Within r²SCAN+rVV10, a monolayer of GeSe isostructural with SnS (relaxed from an initially polar configuration at a biaxial strain of -4%) (remark: not checked against measurements) is found to have a shortest Ge-Se distance (Ge with 5 neighbors) of 2.52 Å and a longest Ge-Se distance (Ge with 5 neighbors) of 3.23 Å.
Within r²SCAN, a Zn atom (bonded to 4 O; 3.32 Å from the defect) at an O vacancy holding one H (charge -1; as H on metal; the missing O was bonded to 1 In, 1 Ga and 2 Zn; nearest metals Zn at 1.9 Å, Ga at 1.9 Å, In at 2.3 Å, Zn at 2.4 Å and Ga at 3.5 Å) in low-density a-InGaZnO4 (ρ = 5.53 g/cm³) (remark: such values missed their lab check; a learned potential made the glass; it may ionize in a larger cell; metals trap two of the electrons, and in HSE06 such forms are almost never as stable as charge +1; the sign means little, as η is near 1) is found to have a quadrupole coupling C_Q of ⁶⁷Zn of 29.2 MHz and a field-gradient asymmetry η of 0.91.
Within GGA-PBEsol, interstitial F in 4H-SiC (space group P63mc) (4H polytype, charge -1) (remark: from a small supercell, whose images affect the defect strongly) is found to have a distance from F to Si (the 3 nearest Si) of 1.88 Å, a stretching force constant between F and Si (the 3 nearest Si) of 1.8 eV/Å², a distance from F to C (the 3 nearest C) of 2.25 Å, a stretching force constant between F and C (the 3 nearest C) of 6.8 eV/Å², a distance from F to C (the 4th to 6th nearest C) of 2.29 Å and a stretching force constant between F and C (the 4th to 6th nearest C) of 7.1 eV/Å².
A surface Ru atom (bonded to O and 9 Ru, and to 2 C and Cr of the adsorbate; 0.9 Å below the adsorbate-free surface's top heavy atom) beside reacted Cr(CO)6 (split into C5CrO5 (on Ru) and CO (on Ru)) on Ru(0001) with a quarter monolayer of atomic oxygen adsorbed at hcp hollows in a (2×2) arrangement (coverage = 0.99/nm2) was studied in PBEsol ΔSCF on r²SCAN+rVV10 geometries (remark: its lab check passed, but had no case like this; other products may be lower), where its core-level Ru 3d5/2 binding energy (from the Fermi level, calibrated to one measured line) equals 280.17 eV and its core-level Ru 3d5/2 binding-energy shift (relative to the substrate's own line) equals 0.18 eV.
Within PBEsol ΔSCF on r²SCAN+rVV10 geometries, a Si atom (in Cl2Si; bonded to 2 Cl, and to Si and Ge of the surface) of reacted SiCl2 (inserted into a surface Ge-Si bond) on Si0.5Ge0.5(100)-(2×1), with one H on each dimer atom (coverage 0.82 per nm²) (remark: its lab check passed, but had no case like this; one random arrangement of the alloy; other products may be lower) is found to have a core-level Si 2p3/2 binding energy (from the vacuum level of the adsorbate-free surface, calibrated to one measured line) of 105.85 eV and a core-level Si 2p3/2 binding-energy shift (relative to the substrate's own line) of 1.77 eV.
Within r²SCAN on r²SCAN+rVV10 geometries, an antipolar o-ZrO2 (001) film (Pbca, freestanding, 6 cation layers thick) (planes indexed using lattice constants 10.1, 5.3, 5.1 Å, after adsorption of 2 H2O on each face of the 53 Å² cell) (remark: not checked against measurements) is found to have an energy relative to the bulk monoclinic (P21/c) phase and free H2O at 0 K of 166.1 meV per cation and an energy of the crystal that it was cut from relative to the bulk monoclinic (P21/c) phase of 39.8 meV per cation.
Within r²SCAN+rVV10//rev-vdW-DF2, CH3F adsorbed on Ni/Si-terminated NiSi(010) (axes b < a < c) (remark: the same calculation in rev-vdW-DF2 missed its lab check) is found to have an adsorption energy (negative if bound) of -0.28 eV and a formation energy (against CH4(g), HF(g) and H2(g)) of 0.92 eV.
Within HSE06 on r²SCAN+rVV10 geometries, wurtzite AlN with Er on 41.7% of the cation sites (stress-free, one quasi-random Al28Er20N48 cell, lowest unconstrained path found for polarization reversal in 48 formula units) (remark: 4f levels left out) is found to have a theoretical band gap (at the transition state) of 3.5 eV.